Calculated properties

formula & symmetry & system & functional & remark & result \\
\hline
ordered SrPd2Ge1.5Si0.5 & P-4m2, No. 115 & gold on the palladium site (site 3 of 3), substitution level 1/16 & DFT-PBEsol & - & DOS near EF (about ±0.4 eV) 0.495 states/eV per atom \\
Ba4SrIn6 & P-6m2, No. 187 & neutral nitrogen interstitial defect, 33-site supercell & r²SCAN+rVV10 & - & DOS near EF (about ±0.4 eV) 0.596 states/eV per atom \\
Sn2SiGe3 & Pmm2, No. 25 & bismuth on the germanium site (next to 2 Ge and 2 Si), substitution level 1/12 & DFT (LDA) & - & DOS near EF (about ±0.4 eV) 0.207 states/eV per atom \\
Rh2MoO6 & P42/mnm, No. 136 & neutral oxygen self-interstitial, 36-site supercell & SG4 & - & DOS near EF (about ±0.4 eV) 0.365 states/eV per atom \\
Cu3Al & P63/mmc, No. 194 & neutral copper vacancy, 24-site supercell & HISS & doubtful & DOS near EF (about ±0.4 eV) 0.246 states/eV per atom \\
BaPd2PSb & I4/mmm, No. 139 & neutral palladium vacancy (next to 4 Sb), 30-site supercell & DFT-r2SCAN & - & DOS near EF (about ±0.4 eV) 0.403 states/eV per atom \\
Ti2CrTa3C6 & P-1, No. 2 & silicon on the carbon site (next to 2 Cr, 3 Ta and 1 Ti), substitution level 1/12 & DFT-PBEsol & - & DOS near EF (about ±0.4 eV) 0.324 states/eV per atom; cell spin magnetic moment 0.000 μB; largest atomic spin magnetic moment 0.000 μB \\
Ta2IrGa3 & P63/mmc & - & DFT-PBEsol & - & DOS near EF (about ±0.4 eV) 0.485 states/eV per atom \\
Ta4AlGe & P4/mcc, No. 124 & - & optPBE-vdW & - & DOS near EF (about ±0.4 eV) 0.615 states/eV per atom \\
Sc3Au2Ga4 & C2/m, No. 12 & silicon on the gallium site (next to 1 Au and 2 Ga), substitution level 1/16 & DFT (LDA) & - & DOS near EF (about ±0.4 eV) 0.486 states/eV per atom \\
Ag4In & I4/m & Li substituting for Ag, 3.12% Li & DFT-PBEsol & doubtful & DOS near EF (about ±0.4 eV) 0.258 states/eV per atom \\
Y3Zr3TaN8 & R-3m, No. 166 & - & DFT-HSE06 & - & DOS near EF (about ±0.4 eV) 0.160 states/eV per atom \\
γ-MoC & P-6m2, No. 187 & zirconium on the molybdenum site, substitution level 1/18 & DFT (LDA) & - & DOS near EF (about ±0.4 eV) 0.311 states/eV per atom \\
C15 TiCr2 & - & cadmium on the titanium site, substitution level 1/8 & OFR2 & - & DOS near EF (about ±0.4 eV) 0.832 states/eV per atom \\
HfSnS2Te2 & P3m1, No. 156 & neutral antisite tellurium on the sulfur sublattice (next to 3 Hf), 24-site supercell & HSE06+D3(BJ) & - & DOS near EF (about ±0.4 eV) 0.133 states/eV per atom \\
Mg3Y2 & P4/mmm, No. 123 & neutral yttrium vacancy (8-fold site), 40-site supercell & HISS & - & DOS near EF (about ±0.4 eV) 0.632 states/eV per atom \\
Zr5Ni2 & P-1 & neutral Ni-on-Zr antisite (site 3 of 3), 28-atom cell & DFT-HSE06 & - & DOS near EF (about ±0.4 eV) 0.770 states/eV per atom \\
HfPd12In3 & P4/mmm, No. 123 & - & MS1 & - & DOS near EF (about ±0.4 eV) 0.655 states/eV per atom \\
Sc4B7C & Pmm2, No. 25 & middle dopant–dopant configuration & DFT-r2SCAN & - & DOS near EF (about ±0.4 eV) 0.259 states/eV per atom; E(pair) − E(isolated defects) 0.105 eV \\
Ag2CuSbS4 & I-42m & - & DFT (LDA) & - & DOS near EF (about ±0.4 eV) 0.216 states/eV per atom \\
ordered PtS1.25Te0.75 & Pm, No. 6 & - & DFT-r2SCAN & - & DOS near EF (about ±0.4 eV) 0.214 states/eV per atom \\
Ti2Te3 & R-3 & neutral Te-on-Ti antisite (7-fold site), 30-atom cell & DFT-PBEsol & - & DOS near EF (about ±0.4 eV) 0.754 states/eV per atom \\
MgCu2Zn4 & I4/mmm, No. 139 & neutral zinc vacancy, 28-site supercell & r²SCAN+D3(BJ)-ATM & - & DOS near EF (about ±0.4 eV) 0.279 states/eV per atom \\
TiCuAl4 & I4/mmm & Li substituting for Cu, 1 in 4 & DFT-r2SCAN & - & DOS near EF (about ±0.4 eV) 0.760 states/eV per atom \\